DFT (r2SCAN) gives B4As3N in P-43m an energy relative to the composition-weighted average of BN and BAs in their F-43m forms of 480.0 meV atom⁻¹.